Relaxed structures from a DFT study of interstitial C near the interface of SiO2 on the polar faces of 4H-SiC (model 3)

They can include metastable forms and reference structures, such as a clean host or a free molecule. Learned potentials proposed many of the starting structures, and made any amorphous part.

A periodic cell (C92H8O62Si119, charge -1, net moment 1 μB), relaxed in HSE06:
281
Lattice="11.0972 0 0 -0.4268 11.089 0 -0.2774 0.1456 26.3739" pbc="T T T"
C 4.11 4.476 0.623
C 3.283 7.453 0.585
C 0.038 0.059 0.742
C 8.033 0.793 0.679
C 1.936 2.194 0.733
C 7.13 3.768 0.697
C 5.506 9.651 0.69
C 5.046 1.532 0.762
C 10.124 3.016 0.758
C 1.151 5.213 0.765
C 9.3 5.97 0.798
C 6.311 6.708 0.767
C 0.349 8.179 0.801
C 8.523 8.976 0.82
C 2.5 10.403 0.902
Si 3.705 2.732 1.244
Si 9.777 1.258 1.284
Si 6.742 2.029 1.335
Si 8.846 4.246 1.331
Si 5.838 4.981 1.309
Si 2.865 5.729 1.276
Si 8.03 7.207 1.347
Si 5.01 7.944 1.296
Si 4.215 10.888 1.345
Si 0.723 3.492 1.369
Si -0.099 6.462 1.373
Si 2.06 8.67 1.352
Si 10.239 9.458 1.401
Si 7.179 10.179 1.358
Si 1.665 0.518 1.574
C 9.729 1.277 3.211
C 6.737 2.024 3.223
C 3.714 2.759 3.177
C 8.853 4.242 3.227
C 5.854 4.979 3.202
C 2.882 5.727 3.189
C 8.016 7.216 3.236
C 5.009 7.939 3.201
C 7.173 10.162 3.241
C 0.742 3.502 3.255
C -0.098 6.461 3.258
C 2.044 8.664 3.259
C 10.182 9.428 3.285
C 4.198 10.889 3.251
C 1.614 0.545 3.392
Si 8.444 2.511 3.843
Si 5.432 3.251 3.819
Si 2.456 3.999 3.834
Si 7.572 5.477 3.836
Si 4.581 6.217 3.829
Si 6.721 8.434 3.843
Si 6.314 0.297 3.866
Si 3.344 1.04 3.88
Si 0.316 1.786 3.901
Si 10.563 4.74 3.865
Si 1.61 6.95 3.868
Si 9.728 7.701 3.873
Si 3.746 9.17 3.859
Si 0.774 9.889 3.931
Si 8.885 10.651 3.866
C 8.439 2.513 5.743
C 5.44 3.254 5.724
C 2.461 4 5.74
C 7.575 5.475 5.736
C 4.585 6.215 5.731
C 6.72 8.428 5.742
C 6.31 0.294 5.758
C 3.326 1.043 5.775
C 0.321 1.785 5.787
C 10.57 4.741 5.761
C 1.61 6.949 5.766
C 9.719 7.695 5.769
C 3.739 9.169 5.762
C 0.763 9.901 5.814
C 8.87 10.646 5.765
Si 6.725 2.023 6.349
Si 5.863 4.982 6.343
Si 1.611 0.551 6.397
Si 9.715 1.283 6.378
Si 3.739 2.77 6.364
Si 0.756 3.512 6.38
Si 8.863 4.244 6.354
Si 2.885 5.72 6.371
Si -0.096 6.466 6.383
Si 8.007 7.201 6.36
Si 5.012 7.935 6.366
Si 2.04 8.668 6.403
Si 10.146 9.415 6.402
Si 7.16 10.146 6.369
Si 4.172 10.892 6.376
C 6.719 2.019 8.234
C 3.731 2.771 8.25
C 8.869 4.248 8.239
C 5.86 4.984 8.234
C 8.012 7.202 8.248
C 1.603 0.553 8.297
C 9.715 1.278 8.257
C 0.759 3.512 8.273
C 2.881 5.723 8.265
C -0.092 6.475 8.277
C 5.008 7.931 8.258
C 2.033 8.674 8.297
C 10.144 9.418 8.299
C 7.157 10.137 8.259
C 4.161 10.89 8.263
Si 7.153 3.753 8.828
Si 10.987 0.056 8.923
Si 8.007 0.78 8.854
Si 5.001 1.535 8.864
Si 2.038 2.281 8.912
Si 10.144 3.002 8.867
Si 4.149 4.488 8.881
Si 1.178 5.239 8.905
Si 9.298 5.979 8.873
Si 6.306 6.711 8.859
Si 3.304 7.438 8.915
Si 0.328 8.196 8.939
Si 8.443 8.913 8.913
Si 5.443 9.656 8.876
Si 2.455 10.401 8.909
C 7.998 0.768 10.727
C 4.988 1.534 10.749
C 10.143 2.991 10.747
C 7.156 3.755 10.692
C 6.313 6.714 10.738
C 10.977 0.065 10.836
C 2.04 2.289 10.822
C 4.139 4.489 10.776
C 1.171 5.243 10.807
C 9.314 5.983 10.759
C 3.293 7.433 10.827
C 8.451 8.903 10.828
C 5.438 9.649 10.763
C 2.449 10.406 10.805
C 0.331 8.21 10.861
Si 6.716 2.02 11.268
Si 8.875 4.247 11.296
Si 5.868 4.985 11.293
Si 1.601 0.56 11.428
Si 9.661 1.292 11.416
Si 0.733 3.517 11.401
Si 8.018 7.157 11.425
Si 5.018 7.918 11.378
Si 7.149 10.137 11.374
Si 4.165 10.891 11.379
Si 3.755 2.779 11.459
Si 2.865 5.703 11.466
Si -0.092 6.479 11.454
Si 2.044 8.698 11.483
Si 10.143 9.438 11.505
C 6.709 1.999 13.078
C 8.901 4.258 13.118
C 5.848 4.991 13.108
C 7.133 10.111 13.249
C 1.598 0.595 13.311
C 9.602 1.306 13.342
C 0.701 3.525 13.282
C 5.021 7.883 13.252
C 4.182 10.886 13.262
C 3.789 2.785 13.441
C 2.856 5.682 13.427
C -0.069 6.492 13.375
C 8.021 7.108 13.351
C 2.075 8.728 13.419
C 10.146 9.466 13.467
Si 6.316 0.334 13.753
Si 0.231 1.802 13.826
Si 8.274 2.659 13.84
Si 4.625 6.142 13.848
Si 6.734 8.353 13.826
Si 3.353 1.026 13.906
Si 5.643 3.304 13.871
Si 10.504 4.765 13.877
Si 7.529 5.266 13.862
Si 3.85 9.164 13.948
Si 2.381 3.918 14.027
Si 1.641 7.004 14.027
Si 9.706 7.688 14.001
Si 8.768 10.667 13.985
Si 0.797 10 14.053
C 7.155 3.733 15.084
O 6.431 0.552 15.368
O 0.08 1.877 15.438
O 3.409 0.836 15.529
O 10.194 4.833 15.508
O 4.843 5.937 15.459
H 9.686 7.659 15.483
O 6.703 8.248 15.45
O 4.226 9.139 15.578
O 8.444 10.688 15.619
O 2.041 3.64 15.659
O 1.752 7.213 15.665
O 0.992 10.254 15.697
H 7.157 3.726 16.168
Si 7.091 11.103 16.433
Si 1.004 2.656 16.501
Si 5.546 8.737 16.471
Si 2.377 0.171 16.579
Si 10.5 4.886 17.094
Si 4.692 6.045 17.052
Si 1.842 6.77 17.219
O 1.692 1.456 17.315
O 6.293 9.943 17.255
O 7.865 1.204 17.444
O -0.003 3.435 17.496
O 0.574 5.877 17.481
O 3.158 5.891 17.468
O 5.208 7.525 17.482
O 5.47 4.849 17.78
O 2.678 10.524 17.802
O 9.316 5.482 18.026
O 1.801 7.847 18.421
Si 7.549 1.657 18.941
O 6.979 3.165 18.99
Si 5.678 4.098 19.194
Si 9.595 6.268 19.448
O 10.489 7.637 19.424
Si 2.542 10.528 19.416
O 4.414 3.185 19.621
O 6.481 0.667 19.661
O 8.946 1.6 19.748
Si 0.888 8.207 19.727
O 1.124 9.819 19.831
O 3.794 9.621 19.907
O 3.018 0.941 20.03
O 8.136 6.694 19.966
O 5.955 5.226 20.312
O 10.36 5.186 20.388
O 5.846 7.881 20.469
Si 3.79 2.178 20.746
Si 6.739 6.568 20.757
Si 4.741 8.93 21.023
O 1.337 7.611 21.172
Si 6.228 0.598 21.277
Si 9.004 1.669 21.356
O 4.977 1.541 21.637
O 2.852 3.034 21.728
O 5.543 10.157 21.727
O 9.397 3.153 21.795
Si 10.303 4.476 21.84
O 10.051 0.612 21.946
O 7.545 1.251 21.943
O 3.789 8.093 22.004
O 2.757 5.666 22.073
O 7.075 6.41 22.328
Si 2.452 7.243 22.297
O 0.648 4.147 22.452
Si 2.252 4.231 22.628
O 9.552 5.491 22.818
O 8.811 9.603 23.266
Si 8.176 6.011 23.434
Si 9.486 11.065 23.421
O 2.027 7.533 23.862
O -0.149 11.181 24.058
O 2.671 4.148 24.197
O 8.627 7.282 24.288
O 8.972 0.777 24.44
Si 8.079 8.766 24.443
O 7.602 4.996 24.512
O 6.485 8.738 24.556
O 4.048 8.934 24.64
O 7.247 2.477 24.674
O 5.217 3.98 24.654
O 5.906 11.172 24.684
O 4.073 6.302 24.753
Si 3.882 4.736 25.126
Si 3.192 7.643 25.054
O 3.017 11.19 25.102
Si 7.571 1.005 25.201
Si 6.719 3.866 25.225
Si 5.322 9.739 25.199
Si 0.805 0.512 25.527
O 1.2 2.151 25.714
O 8.617 9.393 25.82
C 2.022 10.846 25.818
H 4.742 1.597 26.041
H 9.898 3.188 26.037
H 0.82 5.337 26.042
H 6.053 6.86 26.046
H 9.05 6.133 26.082
H 0.064 8.345 26.077

A periodic cell (C183H16O124Si238, charge -1, net moment 1 μB), relaxed in HSE06:
561
Lattice="10.6704 11.089 0 -11.524 11.089 0 -0.2774 0.1456 26.3739" pbc="T T T"
C 4.107 4.471 0.639
C 3.29 7.457 0.584
C 3.705 15.593 0.599
C 2.844 18.586 0.6
C 5.53 9.626 0.696
C -5.598 9.662 0.692
C -0.415 11.154 0.737
C -3.499 11.887 0.661
C 7.61 11.871 0.693
C -6.506 12.615 0.739
C 4.619 12.615 0.729
C 1.504 13.291 0.732
C -4.403 14.85 0.709
C 6.725 14.858 0.679
C 0.039 0.056 0.772
C 1.955 2.185 0.785
C -0.963 3.012 0.751
C 1.155 5.222 0.764
C -1.794 5.97 0.808
C -4.78 6.72 0.766
C 6.312 6.697 0.788
C 0.342 8.187 0.785
C -2.588 8.97 0.824
C 8.533 8.968 0.824
C 2.5 10.428 0.833
C -1.402 14.111 0.754
C 0.73 16.31 0.759
C -2.226 17.056 0.797
C -0.086 19.262 0.814
C -8.692 10.416 0.855
Si 3.286 13.841 1.22
Si -2.24 4.246 1.338
Si 2.867 5.73 1.287
Si -6.086 7.95 1.305
Si 5.017 7.93 1.322
Si 2.053 8.671 1.334
Si -6.918 10.889 1.314
Si 4.24 10.878 1.328
Si -1.769 12.364 1.292
Si 9.346 12.353 1.296
Si -4.796 13.114 1.333
Si 6.322 13.12 1.327
Si -7.816 13.832 1.286
Si -2.684 15.335 1.339
Si -5.689 16.065 1.332
Si 5.429 16.075 1.303
Si 2.444 16.833 1.269
Si 0.726 3.5 1.364
Si -0.099 6.464 1.378
Si -3.065 7.204 1.365
Si -0.875 9.451 1.406
Si -3.922 10.188 1.362
Si 7.193 10.171 1.375
Si 0.293 14.595 1.367
Si -0.53 17.545 1.381
Si -3.493 18.289 1.361
Si 1.604 19.753 1.395
Si -1.287 20.533 1.429
Si -9.903 11.636 1.649
Si 1.21 11.624 1.577
C -2.238 4.242 3.228
C 2.886 5.731 3.193
C -3.079 7.217 3.243
C -6.086 7.944 3.201
C 5.013 7.937 3.212
C 2.051 8.676 3.232
C -3.929 10.164 3.237
C 7.18 10.157 3.248
C -6.931 10.889 3.22
C 4.201 10.891 3.226
C -1.798 12.369 3.207
C 9.306 12.367 3.216
C -4.796 13.108 3.216
C 6.312 13.114 3.212
C -7.805 13.849 3.199
C 3.293 13.854 3.154
C 0.318 14.593 3.247
C -2.672 15.33 3.229
C -5.669 16.065 3.215
C 5.437 16.07 3.193
C 2.461 16.822 3.18
C -3.504 18.303 3.244
C 0.749 3.501 3.25
C -0.092 6.467 3.257
C -0.916 9.432 3.28
C -0.523 17.548 3.262
C 1.616 19.756 3.277
C -1.34 20.516 3.301
C -9.909 11.633 3.436
C 1.194 11.631 3.378
Si 2.457 4.004 3.845
Si -3.52 5.475 3.841
Si 4.585 6.215 3.841
Si -4.374 8.433 3.847
Si -3.085 13.6 3.844
Si 8.018 13.602 3.845
Si -6.088 14.341 3.834
Si 5.01 14.343 3.812
Si 2.034 15.091 3.826
Si -3.952 16.565 3.847
Si 4.161 17.305 3.826
Si 0.311 1.795 3.919
Si -0.528 4.742 3.865
Si 1.615 6.955 3.864
Si -1.366 7.702 3.875
Si 6.726 8.43 3.856
Si -7.351 9.168 3.869
Si 3.752 9.173 3.857
Si 0.774 9.889 3.927
Si -2.216 10.654 3.868
Si 8.886 10.652 3.881
Si -5.222 11.384 3.853
Si 5.892 11.388 3.86
Si -8.18 12.136 3.905
Si 2.927 12.136 3.869
Si -0.112 12.878 3.895
Si -0.961 15.826 3.869
Si 1.185 18.031 3.875
Si -1.795 18.785 3.886
Si 0.344 20.974 3.959
C 2.462 4 5.745
C -3.519 5.473 5.736
C 4.587 6.214 5.737
C -4.375 8.426 5.741
C 6.723 8.425 5.749
C -5.221 11.379 5.746
C -3.086 13.599 5.74
C 8.014 13.601 5.742
C -6.081 14.341 5.731
C 5.016 14.342 5.715
C 2.038 15.087 5.73
C -3.947 16.562 5.742
C 4.162 17.303 5.726
C 0.321 1.787 5.797
C -0.523 4.741 5.759
C 1.615 6.955 5.759
C -1.375 7.695 5.767
C -7.356 9.169 5.762
C 3.741 9.17 5.755
C 0.766 9.9 5.805
C -2.227 10.644 5.761
C 8.872 10.645 5.773
C 5.884 11.381 5.75
C -8.194 12.131 5.787
C 2.904 12.131 5.761
C -0.102 12.871 5.778
C -0.952 15.826 5.761
C 1.186 18.036 5.767
C -1.803 18.781 5.776
C 0.336 20.987 5.83
Si 6.3 13.11 6.349
Si 5.44 16.069 6.343
Si 0.758 3.514 6.389
Si -2.231 4.243 6.356
Si 2.888 5.722 6.376
Si -0.091 6.467 6.383
Si -3.087 7.199 6.361
Si -6.081 7.932 6.368
Si 5.015 7.934 6.371
Si 2.044 8.67 6.404
Si -0.949 9.415 6.402
Si -3.938 10.145 6.367
Si 7.161 10.145 6.375
Si -6.923 10.889 6.386
Si 4.175 10.892 6.375
Si -9.912 11.64 6.41
Si 1.189 11.639 6.394
Si -1.807 12.37 6.377
Si 9.288 12.372 6.387
Si -4.798 13.107 6.351
Si -7.782 13.861 6.375
Si 3.316 13.859 6.361
Si 0.334 14.599 6.378
Si -2.66 15.33 6.358
Si -5.658 16.07 6.352
Si 2.464 16.806 6.371
Si -0.52 17.551 6.389
Si -3.515 18.287 6.37
Si 1.617 19.754 6.412
Si -1.379 20.501 6.416
C -2.222 4.248 8.238
C -3.08 7.202 8.246
C -4.801 13.105 8.233
C 6.296 13.107 8.232
C 3.309 13.859 8.245
C -2.65 15.336 8.239
C -5.66 16.073 8.239
C 5.438 16.072 8.231
C 0.763 3.514 8.278
C 2.884 5.725 8.268
C -0.086 6.476 8.276
C -6.085 7.93 8.257
C 5.011 7.933 8.261
C 2.038 8.676 8.296
C -0.947 9.419 8.295
C -3.937 10.138 8.255
C 7.16 10.138 8.262
C -6.932 10.889 8.266
C 4.165 10.891 8.26
C -9.918 11.642 8.303
C 1.182 11.642 8.292
C -1.804 12.367 8.254
C 9.291 12.368 8.262
C -7.789 13.861 8.255
C 0.338 14.6 8.269
C 2.459 16.811 8.263
C -0.514 17.563 8.28
C -3.508 18.29 8.254
C 1.611 19.761 8.3
C -1.377 20.506 8.307
Si -3.938 3.752 8.829
Si -4.366 14.841 8.832
Si 2.042 2.282 8.919
Si -0.949 3.002 8.873
Si 4.153 4.489 8.887
Si 1.182 5.24 8.911
Si -1.794 5.979 8.874
Si -4.785 6.71 8.86
Si 6.31 6.712 8.866
Si 3.308 7.439 8.92
Si 0.333 8.197 8.94
Si -2.649 8.914 8.912
Si -5.649 9.654 8.878
Si 5.447 9.657 8.881
Si -8.638 10.4 8.915
Si 2.461 10.402 8.912
Si -0.531 11.146 8.923
Si 10.564 11.145 8.932
Si -3.511 11.869 8.855
Si 7.584 11.869 8.86
Si -6.519 12.624 8.869
Si 4.579 12.624 8.865
Si 1.617 13.37 8.912
Si -1.374 14.091 8.868
Si 3.728 15.575 8.881
Si 0.756 16.326 8.907
Si -2.222 17.067 8.879
Si 2.883 18.524 8.918
Si -0.095 19.283 8.945
Si -3.078 20.002 8.921
C -3.933 3.755 10.692
C -4.777 6.715 10.736
C -3.519 11.858 10.726
C 7.577 11.858 10.731
C 4.568 12.624 10.749
C -1.374 14.081 10.747
C -4.361 14.844 10.694
C -5.205 17.805 10.742
C -0.115 0.065 10.841
C -0.947 2.992 10.751
C 4.144 4.491 10.779
C 1.177 5.244 10.81
C -1.776 5.984 10.759
C 3.299 7.435 10.829
C -2.639 8.904 10.824
C -5.653 9.649 10.761
C 5.444 9.651 10.766
C -8.643 10.406 10.806
C 2.457 10.408 10.807
C -0.539 11.155 10.834
C -6.53 12.623 10.75
C -9.478 13.379 10.826
C 1.62 13.379 10.821
C 3.719 15.578 10.774
C 0.75 16.331 10.806
C -2.204 17.073 10.763
C 2.873 18.522 10.826
C -3.068 19.993 10.833
C 0.338 8.212 10.861
C -0.09 19.299 10.864
Si -2.215 4.248 11.3
Si -5.222 4.986 11.292
Si -4.801 13.11 11.269
Si 6.295 13.111 11.272
Si -2.642 15.336 11.302
Si -5.65 16.075 11.297
Si 0.739 3.518 11.406
Si -3.072 7.159 11.424
Si -6.072 7.918 11.377
Si 5.024 7.92 11.383
Si -3.94 10.137 11.371
Si 7.155 10.139 11.381
Si -6.927 10.89 11.378
Si 4.173 10.893 11.386
Si -9.918 11.65 11.432
Si 1.18 11.651 11.43
Si -1.856 12.383 11.417
Si 9.239 12.383 11.422
Si 0.312 14.607 11.403
Si -3.5 18.247 11.43
Si 2.871 5.705 11.47
Si -0.086 6.481 11.457
Si -9.046 8.697 11.486
Si 2.051 8.7 11.487
Si -0.948 9.44 11.506
Si -7.762 13.869 11.463
Si 3.335 13.869 11.461
Si 2.445 16.792 11.466
Si -0.513 17.567 11.458
Si -1.375 20.527 11.511
C -2.189 4.26 13.12
C -5.241 4.992 13.106
C -4.808 13.088 13.077
C 6.289 13.09 13.08
C -2.615 15.348 13.124
C -5.669 16.08 13.11
C -6.068 7.885 13.249
C -3.956 10.112 13.244
C 0.709 3.526 13.285
C -3.069 7.11 13.348
C 5.028 7.886 13.256
C 7.141 10.114 13.256
C -6.911 10.885 13.258
C 4.193 10.889 13.271
C -9.918 11.684 13.314
C 1.179 11.686 13.314
C -1.914 12.397 13.342
C 9.182 12.397 13.348
C 0.281 14.616 13.284
C 2.862 5.683 13.43
C -0.061 6.495 13.377
C -9.015 8.728 13.421
C 2.082 8.73 13.424
C -7.728 13.876 13.441
C 3.369 13.876 13.442
C 2.436 16.771 13.424
C -0.489 17.582 13.378
C -3.497 18.198 13.354
C -0.945 9.468 13.468
C -1.369 20.555 13.472
Si -5.205 11.422 13.744
Si 0.238 1.803 13.831
Si -2.817 2.662 13.844
Si 4.631 6.143 13.85
Si -4.356 8.355 13.822
Si 6.741 8.355 13.83
Si 5.901 11.429 13.766
Si -0.189 12.894 13.829
Si -3.244 13.748 13.842
Si 4.205 17.234 13.841
Si -0.584 4.768 13.879
Si -3.562 5.27 13.862
Si -7.239 9.164 13.948
Si -8.164 12.118 13.904
Si 2.934 12.118 13.91
Si -5.874 14.393 13.872
Si 5.223 14.396 13.872
Si -1.012 15.857 13.885
Si -3.989 16.356 13.866
Si 2.389 3.92 14.03
Si 1.649 7.005 14.032
Si -1.385 7.69 14
Si 3.858 9.167 13.953
Si -2.323 10.67 13.981
Si 8.778 10.667 13.99
Si 1.962 15.01 14.026
Si 1.223 18.093 14.025
Si -1.811 18.778 14.004
Si -10.29 10 14.057
Si 0.804 10.002 14.056
C -3.936 3.736 15.085
C -4.363 14.82 15.085
O 0.091 1.876 15.443
O -4.384 8.256 15.448
O -5.104 11.627 15.359
O 6.036 11.658 15.382
O -0.342 12.974 15.441
O -0.891 4.839 15.51
O -6.247 5.948 15.452
O 4.848 5.94 15.461
H -1.408 7.66 15.482
O 6.711 8.251 15.455
O -8.103 11.936 15.527
O 2.991 11.931 15.533
O -1.317 15.934 15.52
H -1.83 18.747 15.486
O -6.863 9.136 15.58
O 4.234 9.146 15.584
O -2.652 10.695 15.615
O 8.462 10.681 15.625
O 2.05 3.641 15.662
O 1.764 7.211 15.671
O -10.085 10.253 15.703
O 1.002 10.257 15.702
O 1.623 14.735 15.659
O 1.34 18.298 15.663
H -3.933 3.733 16.169
H -4.36 14.814 16.169
Si -4.009 11.106 16.419
Si 7.117 11.102 16.446
Si 1.013 2.657 16.505
Si -5.539 8.74 16.47
Si 5.556 8.742 16.475
Si 0.586 13.752 16.502
Si -9.128 11.266 16.58
Si 1.958 11.266 16.583
Si 4.282 17.137 17.045
Si -0.586 4.892 17.094
Si 4.704 6.05 17.054
Si -1.003 15.986 17.105
Si 1.855 6.771 17.226
Si 1.438 17.864 17.217
O -4.794 9.947 17.257
O 6.303 9.947 17.261
O -9.82 12.545 17.32
O 1.271 12.551 17.318
O -3.683 12.326 17.404
O 0.006 3.439 17.498
O 0.584 5.882 17.492
O 3.172 5.893 17.48
O -5.868 7.525 17.484
O 5.218 7.53 17.486
O 7.497 12.267 17.48
O -0.412 14.534 17.504
O 0.167 16.978 17.496
O 2.751 16.982 17.472
O -8.376 10.54 17.797
O 2.684 10.542 17.816
O -6.029 15.945 17.777
O 5.062 15.929 17.752
O -1.773 5.498 18.022
O -2.174 16.576 18.061
O 1.814 7.851 18.429
O 1.408 18.953 18.412
Si -3.957 12.762 18.91
Si 7.168 12.752 18.964
O -4.486 14.285 19.006
O 6.576 14.253 18.976
Si -5.798 15.211 19.194
Si 5.268 15.179 19.165
Si -1.48 6.27 19.446
O -0.596 7.645 19.439
Si -8.496 10.539 19.41
Si 2.546 10.549 19.429
O -0.993 18.747 19.434
Si -1.904 17.39 19.465
O -5.044 11.798 19.638
O -7.055 14.294 19.639
O 4.007 14.262 19.595
Si 0.903 8.213 19.733
O 6.105 11.766 19.695
O -2.542 12.622 19.679
Si 0.506 19.317 19.72
O -9.914 9.837 19.835
O 1.136 9.826 19.847
O 8.55 12.738 19.807
O -7.238 9.632 19.904
O 3.805 9.652 19.926
O -2.933 6.669 20.01
O -8.446 12.039 20.033
O -3.364 17.85 19.951
O 2.588 12.048 20.059
O -5.147 5.222 20.282
O -5.528 16.35 20.302
O -0.687 5.174 20.353
O 5.863 7.918 20.467
O -1.181 16.334 20.466
O -5.211 7.864 20.551
Si -7.688 13.283 20.748
Si 3.382 13.29 20.744
Si -4.758 17.7 20.741
Si -4.338 6.524 20.783
Si -6.298 8.962 21.039
Si 4.757 8.959 21.03
O 1.359 7.616 21.181
O 0.962 18.725 21.167
Si -5.252 11.733 21.255
Si 5.827 11.71 21.303
Si -2.436 12.669 21.282
Si 8.589 12.832 21.415
O 4.569 12.656 21.642
O -5.476 10.197 21.714
O -6.512 12.647 21.661
O -8.638 14.126 21.736
O -1.815 14.068 21.707
O 2.462 14.187 21.718
O -1.738 3.248 21.849
Si -0.759 4.53 21.83
O 5.553 10.181 21.754
O -1.527 11.486 21.875
O -3.93 12.419 21.887
Si -1.166 15.52 21.859
O 3.814 8.106 22.013
O 9.674 11.822 22.041
O 7.14 12.361 21.989
O 2.782 5.671 22.092
O -7.279 8.203 22.061
O 2.434 16.837 22.098
Si 2.48 7.251 22.297
O -4.414 17.539 22.312
Si 2.069 18.404 22.307
O 0.668 4.14 22.443
O -4.015 6.263 22.35
O 0.296 15.382 22.497
Si 2.271 4.232 22.626
Si 1.904 15.401 22.625
O -1.436 5.649 22.765
O -2.098 16.293 22.899
O -2.239 9.418 23.276
O 8.77 9.697 23.297
Si -2.872 5.904 23.426
Si -1.666 10.927 23.375
Si -3.362 17.088 23.439
Si 9.498 11.129 23.483
O 2.072 7.537 23.876
O 1.597 18.717 23.86
O -11.223 11.096 24.138
O -0.225 11.149 24.058
O 2.666 4.132 24.206
O 2.346 15.3 24.191
O -2.725 18.377 24.159
O -2.666 11.714 24.346
O -3.205 4.689 24.408
O -2.676 7.15 24.408
Si -3.37 19.813 24.434
Si -3.066 8.686 24.456
O -4.666 8.802 24.493
O 8.593 11.993 24.497
O 6.566 8.542 24.609
O 4.918 15.356 24.603
O -4.084 16.245 24.585
O 4.109 8.902 24.664
O -7.168 9.163 24.71
O 6.045 10.992 24.665
O -5.305 11.271 24.728
O 6.528 13.429 24.713
O -4.146 13.638 24.676
O -6.33 14.955 24.692
O 4.112 6.256 24.762
O 3.649 17.546 24.771
O 2.871 11.115 24.963
Si 3.886 4.693 25.141
Si 3.244 7.601 25.057
Si -7.937 7.771 25.069
Si 3.523 15.96 25.112
Si 5.447 9.593 25.222
Si -5.765 9.779 25.212
Si -3.977 12.122 25.181
Si 7.146 12.051 25.221
Si 6.347 14.931 25.199
Si -4.81 14.975 25.243
Si 0.268 11.612 25.518
Si -10.699 11.502 25.6
O 0.785 13.203 25.709
O 1.374 1.977 25.756
O -2.515 9.339 25.813
O -9.358 10.562 25.82
C 1.987 10.901 25.779
O -2.876 20.459 25.822
H -1.203 3.182 26.028
H 0.827 5.354 26.04
H -5.036 6.873 26.045
H -6.791 12.747 26.017
H 4.353 12.703 26.008
H -1.64 14.29 26.032
H 0.391 16.438 26.036
H -2.048 6.129 26.094
H 6.06 6.834 26.069
H 0.035 8.33 26.062
H -2.471 17.219 26.081
H -0.364 19.425 26.092
